First-principles data

r2SCAN+rVV10 gives CuC4N10H10Br2 [P-1] a nearest neighbours (N–H) of 1.02 Å, a nearest neighbours (C–H) of 1.09 Å, a nearest neighbours (N–N) of 1.30 Å, a nearest neighbours (C–N) of 1.33 Å, a nearest neighbours (Cu–N) of 1.96 Å and a nearest neighbours (Cu–Br) of 2.48 Å. DFT (r2SCAN) predicts that Sr2Pd2Ag3 [C2/m] has a nearest neighbours (Pd–Pd) of 2.71 Å, a nearest neighbours (Pd–Ag) of 2.74 Å, a nearest neighbours (Ag–Ag) of 2.80 Å and a nearest neighbours (Sr–Pd) of 2.99 Å. DFT (r2SCAN) predicts that Pd4Au4Zn [I4/mmm] has a nearest neighbours (Au–Au) of 2.77 Å and a nearest neighbours (Pd–Zn) of 2.77 Å. r2SCAN+rVV10 gives CrTa2Se2S4 [R3m] a nearest neighbours (Cr–Se) of 2.47 Å and a nearest neighbours (Ta–S) of 2.47 Å. DFT (r2SCAN) gives Y3CoNi2 [Pnma] a nearest neighbours (Co–Ni) of 2.28 Å, a nearest neighbours (Y–Co) of 2.81 Å and a nearest neighbours (Y–Ni) of 2.82 Å. DFT (r2SCAN) gives Fe3NiAl4 [P2/m] a nearest neighbours (Ni–Al) of 2.47 Å and a nearest neighbours (Fe–Al) of 2.50 Å. DFT (r2SCAN) gives MoGa5 [R-3c] a nearest neighbours (Mo–Ga) of 2.66 Å and a nearest neighbours (Ga–Ga) of 2.70 Å. DFT (r2SCAN) predicts that Hf2NbB2 [P4/mbm] has a nearest neighbours (B–B) of 1.84 Å, a nearest neighbours (Hf–B) of 2.54 Å and a nearest neighbours (Nb–B) of 2.63 Å. r2SCAN+U gives quadruple perovskite CeCu3Fe4O12 [Im-3] a nearest neighbours (Cu–O) of 1.89 Å, a nearest neighbours (Fe–O) of 1.99 Å and a nearest neighbours (Ce–O) of 2.57 Å. r2SCAN+rVV10 gives Sr2AgAu3Sb4 [P-4m2] a nearest neighbours (Au–Sb) of 2.64 Å, a nearest neighbours (Ag–Sb) of 2.81 Å and a nearest neighbours (Sr–Sb) of 3.53 Å. r2SCAN+rVV10 gives NaAg2SbS4 [I-42m] a nearest neighbours (Sb–S) of 2.36 Å, a nearest neighbours (Ag–S) of 2.53 Å and a nearest neighbours (Na–S) of 2.80 Å. DFT (r2SCAN) predicts that Zr12CuAl3 [P4/mmm] has a nearest neighbours (Zr–Cu) of 3.05 Å, a nearest neighbours (Zr–Zr) of 3.05 Å and a nearest neighbours (Zr–Al) of 3.07 Å. r2SCAN+rVV10 predicts that Cs2ScInI6 [Fm-3m] has a nearest neighbours (Sc–I) of 2.87 Å, a nearest neighbours (In–I) of 3.23 Å and a nearest neighbours (Cs–I) of 4.32 Å. r2SCAN+rVV10 predicts that Th3P4-type Nd3Te4 has a nearest neighbours (Nd–Te) of 3.20 Å. DFT (r2SCAN) predicts that Sc2Ag [Pnma] has a nearest neighbours (Sc–Ag) of 2.73 Å. r2SCAN+U+rVV10 predicts that TlAgVI6 [C2] has a nearest neighbours (V–I) of 2.69 Å, a nearest neighbours (Ag–I) of 2.82 Å and a nearest neighbours (Tl–I) of 3.31 Å. DFT (r2SCAN) predicts that cubic pyrochlore bismuth pyrotitanate has a nearest neighbours (Ti–O) of 1.98 Å and a nearest neighbours (Bi–O) of 2.23 Å. r2SCAN+U predicts that dicesium plutonium hexachloride [Fm-3m] has a nearest neighbours (Pu–Cl) of 2.60 Å and a nearest neighbours (Cs–Cl) of 3.78 Å. r2SCAN+rVV10 predicts that ordered LaTe0.8S0.2 [I4/mmm] has a nearest neighbours (La–S) of 2.85 Å and a nearest neighbours (La–Te) of 3.19 Å. r2SCAN+rVV10 predicts that SrCa8As6 [R-3] has a nearest neighbours (Ca–As) of 2.86 Å and a nearest neighbours (Sr–As) of 3.27 Å. DFT (r2SCAN) gives Ti3Pd2Zn [P4mm] a nearest neighbours (Pd–Zn) of 2.64 Å, a nearest neighbours (Ti–Pd) of 2.68 Å and a nearest neighbours (Ti–Zn) of 2.73 Å. DFT (r2SCAN) gives YRuSi2 [P21/m] a nearest neighbours (Ru–Si) of 2.33 Å and a nearest neighbours (Y–Si) of 2.93 Å. DFT (r2SCAN) predicts that BaAg4In2Al [R-3m] has a nearest neighbours (Ag–Al) of 2.62 Å, a nearest neighbours (Ag–In) of 2.72 Å and a nearest neighbours (Ba–Ag) of 3.57 Å. DFT (r2SCAN) gives Zr6RhZn [R-3] a nearest neighbours (Zr–Zr) of 2.72 Å, a nearest neighbours (Zr–Rh) of 2.82 Å and a nearest neighbours (Zr–Zn) of 3.02 Å. DFT (r2SCAN) predicts that ScCu [Cmcm] has a nearest neighbours (Cu–Cu) of 2.62 Å and a nearest neighbours (Sc–Cu) of 2.71 Å. DFT (r2SCAN) gives LaPtO3 [C2/m] a nearest neighbours (Pt–O) of 2.01 Å and a nearest neighbours (La–O) of 2.37 Å. DFT (r2SCAN) gives TiGeSi [C2/c] a nearest neighbours (Si–Si) of 2.56 Å and a nearest neighbours (Ti–Ge) of 2.58 Å. r2SCAN+U gives NaLiNpO4 [Imma] a nearest neighbours (Np–O) of 1.88 Å, a nearest neighbours (Li–O) of 2.04 Å and a nearest neighbours (Na–O) of 2.24 Å. DFT (r2SCAN) gives Ta2Ni2Ru [P4/mbm] a nearest neighbours (Ni–Ni) of 2.32 Å, a nearest neighbours (Ta–Ni) of 2.43 Å and a nearest neighbours (Ni–Ru) of 2.67 Å. DFT (r2SCAN) gives Y4AuGe8 [Pmm2] a nearest neighbours (Au–Ge) of 2.50 Å, a nearest neighbours (Ge–Ge) of 2.50 Å and a nearest neighbours (Y–Ge) of 2.95 Å. r2SCAN+rVV10 predicts that Ga2HfCl4F2 [C2/m] has a nearest neighbours (Hf–F) of 1.99 Å, a nearest neighbours (Ga–F) of 2.27 Å and a nearest neighbours (Hf–Cl) of 2.46 Å. DFT (r2SCAN) predicts that Zr6ZnSn2 [P-62m] has a nearest neighbours (Zr–Zn) of 2.71 Å and a nearest neighbours (Zr–Sn) of 2.98 Å.